DFT results

| Compound | System | Method | Remark | Separation between the P under attack and the departing O [Å] | Distance between the attacked P and the Br of the molecule [Å] | Br(molecule)–H(transferred) distance [Å] | Interatomic distance between the departing O and the migrating H [Å] |
|---|---|---|---|---|---|---|---|
| BPSG with an atomic ratio B:P:Si = 3:2:14 (modeled as Si28B6P4O75) | reaction P-O + HBr → P-Br + H-O of one molecule with one P-O bond, at one 1.56 Å bond picked for a low transition state, with the attacked P bonded to 4 O, and the leaving O to 1 B and 1 P at an angle of 110° to the bond, in the product | r²SCAN+rVV10 | the glass is a bond-switching model; other bonds change too | 2.79 | 2.15 | 3.30 | 0.96 |